amorphous In-Ga oxide (In:Ga = 1:5), O atom (bonded to 1 In and 2 Ga; to 2 In and 2 Ga without the defect; 2.67 Å from the defect) at interstitial H (charge -1; as a hydroxyl; nearest metals Ga at 2.3 Å, Ga at 2.4 Å, In at 2.6 Å, Ga at 2.8 Å and Ga at 3.0 Å) / r²SCAN (remark: not checked against measurements; a learned potential made the glass; metals trap two of the electrons, and in HSE06 such forms are almost never as stable as charge +1; without the cell's charged background, about 0.2 eV higher per unit of positive charge; with the core hole its sign may differ) / O 1s binding energy shift in the initial-state approximation, relative to the O mean in the pristine film: -0.51 eV / change in the atom's initial-state O 1s binding energy on introducing the defect: -0.91 eV
MnP-type RhSi(010) with one adsorbed H atom per cell, 142 Å² surface cell / PBEsol + Boltzmann transport (remark: the same calculation in r2SCAN missed its lab check on pure metals) / diffusivity of surface scattering, 1 - p (0 if perfectly specular): 0.776 / direction-averaged (ρ − ρ_bulk)·d per surface of a thick film: 148.77 μΩ cm nm / surface-scattering contribution to the resistivity–thickness product per surface, thick-film limit, current along [100]: 246.25 μΩ cm nm / surface-scattering contribution to the resistivity–thickness product per surface, thick-film limit, current along [001]: 51.29 μΩ cm nm / per-defect diffuse scattering cross section: 6.1 Å² / ρt (defective) − ρt (clean), scaled to an areal defect density of 1 nm⁻²: 11.75 μΩ cm nm
S in place of one Rh atom 2.2 Å below the Rh(111) surface / r2SCAN+rVV10 on rescaled rev-vdW-DF2 geometries (remark: the same calculation in rev-vdW-DF2 missed its lab check on pure metals; the slab may have a lower magnetic state) / S_Rh defect formation energy with chemical potentials from gas-phase H2S minus H2 for S and the elemental solid for Rh: 0.82 eV / E_seg (vs. equivalent site 4.3 Å deep, negative when this site is preferred): -0.36 eV
dried amorphous SiO2, with strained, exposed Si and 1.4 free OH per nm², reaction O-H* + HfCl4 → O-HfCl3* + HCl at a full inhibitor layer of aniline (bound by aniline → C6H6N* + H*; 1.4 per nm²), less one molecule per cell,, 1.45 nm² cell / r2SCAN+rVV10 (remark: not checked against measurements; one patch of a glass that a learned potential made; the slab has a lower form) / transition-state energy relative to the separated reactants: -0.15 eV / transition-state energy relative to the adsorbed state: 1.30 eV / inhibitor-induced shift in transition-state energy (inhibited minus uninhibited surface, each at its best site): 0.18 eV / reaction energy from the separated reactants to the adsorbed products: -0.75 eV / reaction energy from the separated reactants to the separated products: -0.16 eV
hexagonal La2O3, Co-for-La substitution (Co_La), most favourable atomic arrangement for each defect charge / DD-r2SCAN (remark: not checked against measurements) / defect relaxation volume for q = 0: -3.5 Å^3
Y,Sc-codoped polar orthorhombic (Pca2_1) Hf0.5Zr0.5O2 with Y on 6.25% and Sc on 6.25% of the cation sites and compensating vacancies on 3.12% of the O sites, σ = 0, Hf14Zr14Y2Sc2O62 SQS (one configuration), homogeneous P reversal through P4_2/nmc / r2SCAN+rVV10 (remark: the polar phase is strongly distorted) / transition-state volume per cation: 33.74 Å^3 / theoretical band gap E_g (at the transition state): 4.24 eV
bare Co(0001), reacted InMe3 (split into CH3In (on Co) and 2 × CH3 (on Co)), coverage 1.19 per nm² / r2SCAN on r2SCAN+rVV10 geometries (remark: other products may be lower) / adsorbate-modified work function: 3.84 eV
gaseous HfHF3⁺, doublet, cation of: trifluorohydridohafnium / ωB97X-D3(BJ) / internuclear separation R(Hf–H): 2.480 Å / Hf–F interatomic distance (central atom to ligand): 1.853 Å / ∠F–Hf–F: 112 ° / smallest angle subtended at hafnium by its fluorine and hydrogen neighbours: 105 ° / maximum F–Hf–H valence angle: 109 °
TiN(111) terminated by a full O overlayer where the next N plane would sit, with one H per three O, reaction O-H* + Ru(EtCp)2 → O-Ru(EtCp)* + EtCpH (Ru(EtCp)2 = bis(ethylcyclopentadienyl)ruthenium), cell footprint 0.93 nm², gas pressure set to 10 Pa / transition-state theory on r2SCAN+rVV10 (remark: this method missed its lab check on sticking probabilities; a higher saddle may lie on the way; crowded by its periodic images; the path was followed in a higher electronic state; the saddle covers only part of the step) / Arrhenius activation energy for reaction from the adsorbed state (250 °C): 2.19 eV / log10 A (s⁻¹), reaction from the adsorbed state, 250 °C: 13.0 / log10 of the surface reaction rate constant relative to the adsorbed state, k in s⁻¹, T = 250 °C: -8.1 / log10(k_rev/s⁻¹) at 250 °C: 9.6 / log10 of the reactive sticking probability at 250 °C: -14.3
gas-phase silylation reaction ZrF4 + Si2H6 → Zr(SiH3)F3 + SiH3F / transition-state theory with Eckart tunneling on ωB97M-V//ωB97X-D3(BJ) (remark: not checked against measurements) / log10 of the per-collision reaction probability at 100 °C in the high-pressure limit: -23.8 / log10 of the per-collision reaction probability at 200 °C in the high-pressure limit: -19.7 / log10 of the per-collision reaction probability at 300 °C in the high-pressure limit: -17.0 / log10 of the per-collision reaction probability at 400 °C in the high-pressure limit: -15.1
a-InGaZnO (In:Ga:Zn = 2:1:1), Zn atom (with a share of the trapped electrons; neighbours O at 1.94 and 2.07 Å; H at 1.77 Å; nearest metal In at 2.56 Å; 1.47 Å from the defect) at an O vacancy holding one H (charge -1; as H on metal; the missing O was bonded to 2 In and 2 Zn; nearest metals Zn at 1.5 Å, Zn at 2.1 Å, In at 2.5 Å, In at 2.5 Å and In at 2.9 Å) / HSE06 ΔSCF on r2SCAN geometries (remark: not checked against measurements; a learned potential made the glass; it may ionize in a larger cell; metals trap two of the electrons, and in HSE06 such forms are almost never as stable as charge +1; includes a lasting rearrangement of the glass; without the cell's charged background, about 0.2 eV higher per unit of positive charge) / Zn 2p core-level shift (CLS) from the mean Zn binding energy in the pristine film: 0.19 eV
gaseous MoO2ClBr, name: bromochlorodioxomolybdenum / ωB97X-D3(BJ) / ZPE: 0.252 eV / harmonic frequency of the softest vibrational mode: 103 cm⁻¹ / max. harmonic vib. freq.: 1111 cm⁻¹
antipolar orthorhombic Hf0.5Zr0.5O2 (space group Pbca) with substitutional germanium at 3.12% of cation sites and charge-uncompensated vacancies at 1.56% of O sites, zero pressure, one Zr16Hf15GeO63 SQS / LDA (remark: not checked against measurements) / shortest edge length of the pseudo-cubic unit cell: 4.963 Å / intermediate edge length of the pseudocubic cell: 5.031 Å / maximum pseudocubic lattice parameter: 5.200 Å
amorphous Ga-Zn oxide (Ga:Zn = 1:2), Zn atom (with a share of the trapped electrons; neighbours O at 2.01, 2.04 and 2.08 Å; nearest metal Zn at 2.50 Å; 1.87 Å from the defect) at an O vacancy holding one H (charge -1; as H on metal; the missing O was bonded to 4 Zn; nearest metals Zn at 1.6 Å, Zn at 1.8 Å, Zn at 1.9 Å, Zn at 2.1 Å and Zn at 2.9 Å) / r²SCAN (remark: a learned potential made the glass; it may ionize in a larger cell; metals trap two of the electrons, and in HSE06 such forms are almost never as stable as charge +1) / increase in s-electron count within the atomic sphere relative to the same atom without the defect: 0.08
zinc-blende InP, In-site vacancy (V_In), charge -1, spin 1, about C2v symmetry, nucleus: In with 4 P at 2.51 to 2.59 Å, 4.91 Å from the atom with the most spin, mean of 2 alike / r2SCAN on HSE06 geometries (remark: a lower, rearranged state exists; the ground state is unsure; the isotropic part lacks core polarization; in a test radical the isotropic part was over 25% off the all-electron value) / Fermi contact hyperfine parameter a of ¹¹⁵In: -14.5 MHz / anisotropic ¹¹⁵In hyperfine interaction constant b (A∥ = a + 2b): -0.34 MHz
gaseous LuH3, name: lutetium trihydride / ωB97X-D3(BJ) / ZPE: 0.364 eV